{"formula": "monoclinic C12H6F6N2O", "sg": "C2/c, no. 15", "xc": "r2SCAN+rVV10", "hole effective mass along c [m₀]": 3.0, "m*h,b [m₀]": 17, "effective hole mass mh along the reciprocal axis a* [m₀]": 21}
{"formula": "triclinic C15H14BrNO2", "sg": "P-1, no. 2", "xc": "r2SCAN+rVV10", "valence-band hole effective mass at an angle of 6° to a [m₀]": 2.6, "hole band mass in a direction inclined at 10° to [001] [m₀]": 8.2}